Calculated properties

When a surface Mo atom (bonded to O, H and 10 Mo; 1.2 Å below the adsorbate-free surface's top heavy atom; one of 5 alike) beside reacted trisilylamine (split into H6NSi3 (on Mo and O) and 3 × H (on Mo)) on O(2×1)/Mo(110) with threefold-hollow adsorption at θ_O = 0.5 (adsorbed at a surface density of 0.89 × 10¹⁴ per cm²) is calculated with PBEsol ΔSCF on r2SCAN+rVV10 geometries (remark: its lab check passed, but had no case like this; other products may be lower), the EB(Mo 3d5/2) (EF = 0, calibrated to one experimental line) is 227.96 eV and the Mo 3d5/2 relative binding energy (substrate line set to zero) is 0.07 eV.